Computed values

Calculations on RbNbTeO6 [Imma] with r2SCAN meta-GGA yield an electron effective mass of 0.99 m_e.
Calculations on Na3CrNp2S6 [C2/m] with r2SCAN meta-GGA yield an electron effective mass of 2.00 m_e.